First-principles data

calcium magnesium copper arsenide Ca3Mg2Cu2As4 in No. 164
functional: DFT-r2SCAN
heat of formation: -1.03 eV per atom

Li2BaTiO4 in I-42m
functional: DFT-PBEsol
elastic stiffness coefficient c13: 49.82 GPa
elastic stiffness coefficient c33: 120.0 GPa
elastic stiffness coefficient c44: 24.38 GPa
VRH Poisson's ratio: 0.321
polycrystalline longitudinal sound velocity: 5.442 km/s
transverse sound velocity vt of the polycrystalline aggregate: 2.793 km/s

radium cadmium antimonide RaCd2Sb2 in No. 164, cell parameters taken from RaCd2As2
functional: PET-MAD-S 1.6 (machine-learned potential)
min. optical phonon freq. at Γ (imag. as negative): 48.89 1/cm

ordered FrMnBr0.5Cl2.5 in No. 38
functional: DFT-PBEsol
remark: not the ground state; doubtful
hole eff. mass (directional harmonic avg.): 1.660 mₑ

ruthenium germanide RuGe in No. 221
functional: LAK
DOS within ~0.4 eV of EF: 0.213 states/eV per atom

strontium silver lead sulfide SrAg2PbS4 in No. 121, under uniaxial strain of +1.5% in the [100] direction
functional: DFT-r2SCAN
min. optical phonon freq. at Γ (imag. as negative): 60.20 1/cm

ordered BaTe0.6S0.2Se0.2 in No. 8
functional: DFT-PBEsol
volume per atom: 38.3 Å³/atom

magnesium nickel nitride Mg2NiN2 in No. 69
functional: DFT-PBEsol
remark: doubtful: it relaxed to a cell whose proportions differ from the given one's by over 8%
magnetization M: 0.00 μB/atom

zinc sulfide ZnS in No. 156, -2% (11-20) biaxial strain
functional: DFT-PBEsol
E_strain: 6.791 meV/atom
⟨σ∥⟩ (tension positive): -2.816 GPa

InBNP in No. 26
functional: DFT-HSE06
DOS within ~0.2 eV of EF: 0.027 states/eV per atom

Rb2HgGeSe4 in No. 121, -0.5% (100) biaxial strain
functional: DFT-r2SCAN
remark: without LO-TO splitting
highest Γ-point phonon frequency: 269 1/cm

SrCaCdAsSb in No. 36, under uniaxial strain of +1% in the [100] direction
functional: DFT-HSE06
unit-cell parameter a: 4.567 Å
cell parameter along the b axis: 17.15 Å
c: 7.603 Å
mass density: 4.872 g/cm^3
mean distance to the closest neighbouring atom: 2.893 Å
shortest Sb–neighbor distance in the first coordination shell: 2.941 Å

ZrV3N4 in I4/mmm
functional: RPA@r²SCAN
heat of formation: -1.17 eV per atom

La2TlTe in Cmcm
functional: BEEF-vdW
DOS within ~0.2 eV of EF: 0.835 states/eV per atom

magnesium lithium tin telluride MgLi2SnTe4 in No. 82
functional: SevenNet-l3i5 (machine-learned potential)
shear modulus (VRH average): 9.36 GPa
VRH-averaged elastic modulus E: 25.06 GPa
elastic stiffness coefficient c11: 32.53 GPa
elastic stiffness coefficient c12: 20.66 GPa
elastic stiffness coefficient c13: 22.89 GPa
elastic stiffness coefficient c33: 36.89 GPa

strontium actinium gallium oxide SrAcGaO4 in No. 107, cell parameters taken from SrAcAlO4
functional: r²SCAN+D4
relative permittivity εr (electronic contribution, averaged over directions): 4.078
long-wavelength refractive index n∞ averaged over polarisation directions: 2.019
refractive index difference ne − no: 0.015

hafnium sulfide HfS2 in No. 166, +1% [0001] uniaxial strain, lateral dimensions fixed
functional: DFT (LDA)
E_strain: -0.076 meV/atom
tension-positive uniaxial stress: 0.350 GPa

scandium molybdenum nitride ScMoN3 in No. 40
functional: DFT-r2SCAN
theoretical band gap Eg: 0.95 eV

Cu2HgSiSSe3 in No. 8
functional: mBJ
effective mass of electrons: 0.16 mₑ

Ag2SnSSe2 in No. 36
functional: PET-MAD-S 1.6 (machine-learned potential)
remark: without LO-TO splitting
highest Γ-point phonon frequency: 285 1/cm

ordered K0.5Na0.5GaSi in No. 99, cell parameters taken from KNaAl2Si2
functional: DFT (LDA)
remark: doubtful
DOS within ~0.2 eV of EF: 0.136 states/eV per atom

WRe2S5Te in No. 8
functional: DFT-r2SCAN
remark: doubtful: it includes the strain energy of another functional's geometry
heat of formation: -0.45 eV per atom

Heusler FeCo2In
functional: DFT (LDA)
heat of formation: 0.08 eV per atom

Cs2CaH2F2 in I4/mmm, at 1 GPa
functional: optB88-vdW
volume per atom: 21.7 Å³/atom

titanium silicide Ti3Si in No. 221
functional: PET-OMat-S (machine-learned potential)
heat of formation: -0.45 eV per atom

Li2CdSiSe3Te in No. 8
functional: r²SCAN+D3(BJ)
remark: doubtful: it includes the strain energy of another functional's geometry
heat of formation: -0.86 eV per atom

Zr4CN2O in No. 10
functional: DFT-r2SCAN
DOS within ~0.2 eV of EF: 0.283 states/eV per atom

chalcopyrite AgGaTe2, [100]–[001] shear strain: +1.2%
functional: DFT-HSE06
theoretical band gap Eg: 1.19 eV
expt.: unstrained AgGaTe2 (chalcopyrite, I-42d): band gap = 1.32 eV (298 K, direct)

ordered Ga0.25Al0.75P0.5As0.5 in No. 35
functional: DFT-HSE06
maximum phonon frequency at Γ (simulation cell): 425.4 1/cm

gold aluminum selenide AuAlSe2 in No. 166
functional: DFT-HSE06
theoretical Eg (direct): 2.577 eV

RbCdSbBr3Cl3 in P1
functional: SCAN
theoretical band gap Eg: 3.38 eV

calcium cobalt boride CaCo3B2 in No. 191
functional: DFT-HSE06
DOS within ~0.2 eV of EF: 0.145 states/eV per atom